Compound, System, Theory, Remark, Result
"AlGaSb (Al content 87.5%)/InPSb (Sb content 50%) interface, pseudomorphic on Al₀.₈₇₅Ga₀.₁₂₅Sb(001)", -, HSE06 with spin–orbit coupling, -, electron barrier from the first layer into the second -0.937 eV; hole barrier from the first layer into the second -0.051 eV; calculated first layer's gap 1.470 eV; calculated second layer's gap 0.482 eV
hexagonal MoC(112̄0)/layered LiNbO₂(0001), -, r2SCAN+rVV10, -, shortest distance across 2.26 Å; interface dipole 2.93 eV
hexagonal WN(0001)/pyrochlore Gd₂Sn₂O₇(110), -, r2SCAN+rVV10, -, shortest distance across 1.73 Å; interface dipole 1.85 eV
Sb in place of Ge at the interface of NiGe(010) on Ge(001), 1.55×10¹⁴ per cm², r²SCAN, a lone dopant may differ; an idealized interface; this method failed its lab check, "energy relative to the main interface site (in place of Ge, in the interior of Ge) 0.93 eV; energy relative to the main interface site (in place of Ge, in the seventh atomic layer of Ge) 0.71 eV; energy relative to the main interface site (in place of Ge, in the third atomic layer of Ge) 0.29 eV; energy relative to the main interface site (in place of Ge, in the second atomic layer of Ge) 0.12 eV; energy relative to the main interface site (in place of Ge, in the first atomic layer of Ge) 0.00 eV; energy relative to the main interface site (in place of Ge, in the interior of NiGe) 0.42 eV"
interface between CuZn(110) and BaO-terminated BaZrO₃(001), -, r2SCAN+rVV10 with HSE06 band edges, -, electron barrier 2.08 eV
t-ZrO₂(100)/hexagonal AlN(112̄0), -, r2SCAN+rVV10, -, work of separation 2.07 J/m²; shortest distance across 1.79 Å; interface dipole -1.70 eV
Fm-3m CaF2(111) on P4/mmm TiAl(001), -, r2SCAN+rVV10, this method missed its lab check, static permittivity of the film along the normal 6.93
inverse perovskite Ti₃InN(110)/tetragonal ZnSnP₂(110), -, r2SCAN+rVV10, this method failed a lab check: work of separation, work of separation 3.32 J/m²
orthorhombic CaZrO₃(100)/tetragonal InGaSb₂(100) [zincblende (110)], -, r2SCAN+rVV10, -, work of separation 0.50 J/m²; shortest distance across 1.93 Å; interface dipole -0.87 eV
interface between Sn(100) and Si-terminated RuSi(111), -, r2SCAN+rVV10, -, work of separation 1.49 J/m²; work of adhesion (at most twice the metal's surface energy) 1.19 J/m²; contact angle 0 degrees; spacing 2.29 Å
ZrRuSi on ZnO(000-1), -, r²SCAN, -, interface energy -2.34 J/m²
"Ba₀.₅Ca₀.₅SnO₃/KTa₀.₇₅Sb₀.₂₅O₃ interface, pseudomorphic on KTa₀.₇₅Sb₀.₂₅O₃(001)", -, a dielectric-dependent hybrid with spin–orbit coupling, this method failed a lab check: barrier for electrons, electron barrier from the first layer into the second 0.214 eV
a-Ga₀.₆Zr₀.₄O₁.₇/4H-SiC gate stack, -, dielectric-dependent PBE0, a learned potential made the glass, calculated insulator gap 5.288 eV
GaN(0001) with a V₃Rh overlayer, -, r²SCAN, -, interface energy 0.89 J/m²
rhombohedral InF₃(011̄2)/trigonal Mg₃Nb₆O₁₁(0001), -, r2SCAN+rVV10, -, work of separation 2.13 J/m²; shortest distance across 1.93 Å; interface dipole 2.58 eV
rhombohedral Al₄C₃(0001)/rhombohedral MoS₂(0001), -, r2SCAN+rVV10, -, work of separation 0.78 J/m²; shortest distance across 2.61 Å; interface dipole -1.19 eV
I4/m Ti5Te4(110) on P63/mmc SrAgP(10-12), -, r2SCAN+rVV10, -, shortest distance across 2.44 Å; interface dipole 0.44 eV
FeB-type TiB(101)/orthorhombic AlGaN₂(010) [wurtzite (10-10)], -, r2SCAN+rVV10, -, shortest distance across 2.09 Å; interface dipole 0.08 eV
Fd-3m TiW(100) [bcc (100)] on Pnna GeAsSe(001), -, r2SCAN+rVV10, this method failed a lab check: work of separation, work of separation 3.02 J/m²
Ru(0001) on SiC(110) (zinc blende structure), -, r2SCAN+rVV10, this method failed its lab check, work of separation 4.00 J/m²; work of adhesion (at most twice the metal's surface energy) 4.00 J/m²; contact angle 76 degrees
D019 Ti₃Al(0001)/rhombohedral Y₂C(0001), -, r2SCAN+rVV10, -, work of separation 2.95 J/m²; shortest distance across 2.96 Å; contact potential 0.43 eV
hexagonal LaCu₂(101̄1)/cubic ZnSe(110), -, r2SCAN+rVV10, this method failed a lab check: work of separation, work of separation 1.55 J/m²
"AlAs/GaAsP (P content 75%) interface, pseudomorphic on GaAs(001)", -, HSE06 with spin–orbit coupling, -, electron barrier from the first layer into the second 0.056 eV; hole barrier from the first layer into the second -0.377 eV; calculated first layer's gap 1.971 eV; calculated second layer's gap 1.650 eV
Fm-3m NbN(100) on Imma MgB7(010), -, r2SCAN+rVV10 with HSE06 band edges, this method failed a lab check: a barrier's change between two metals on one substrate, electron barrier 1.36 eV; hole barrier 0.79 eV
P-4m2 InGaSb2(001) [zincblende (100)] on P4mm PbTiO3(100), -, r2SCAN+rVV10, -, work of separation 0.70 J/m²; shortest distance across 1.94 Å; interface dipole 0.96 eV
rhombohedral RbSmSe₂(101̄1) deposited on tetragonal InGaP₂(112) [zincblende (110)], -, r2SCAN+rVV10 with HSE06 band edges, 4f levels left out, valence offset (film less substrate) -0.42 eV; conduction offset (film less substrate) 0.31 eV
P63/mmc AuSn(10-10) on Fm-3m CrN(100), -, r2SCAN+rVV10, -, shortest distance across 2.26 Å; interface dipole 0.56 eV
"(101̄0)-oriented TaSi₂ contact on (001)-oriented silicon, with arsenic substituted for silicon at the interface", 1.12×10¹⁴ per cm², r²SCAN, an idealized interface; this method failed its lab check, shift of the electron barrier (doped less clean) 0.00 eV
interface between Ga(010) and 4H-structured SiC(112̄0), -, r2SCAN+rVV10, -, spacing 1.71 Å
orthorhombic AlInN₂(100) [wurtzite (11-20)] deposited on tetragonal Cu₂HgGeS₄(001), -, r2SCAN+rVV10 with HSE06 band edges, -, valence offset (film less substrate) -0.30 eV; conduction offset (film less substrate) 1.13 eV
MoTi on amorphous SiO2, -, r2SCAN with HSE06 band edges, a learned potential made the glass; doubtful, hole barrier 5.372 eV
GaSe on GaTe, -, HSE06 with r2SCAN's spin-orbit shift, -, calculated lower sheet's gap 2.105 eV; calculated upper sheet's gap 2.983 eV